formula, space group, system, theory, γ_surf [J/m2]
(100) PtCoGe2 surface, No. 31, 7.2 Å thin film, MACE-MPA-0 (machine-learned potential), 1.4